DFT results

With HSE12s, we obtain for half-Heusler MgPtSb [F-43m] an average DOS within approximately ±0.2 eV of the Fermi level of 0.350 states/eV per atom and a mean Fermi speed of 9.532 10⁵ m/s.
Calculations on Zr2TaSiC4 [P3m1] with DFT-PBEsol yield a minimum optical phonon frequency ω_min at the Γ point (imaginary modes negative) of 52.68 cm^-1.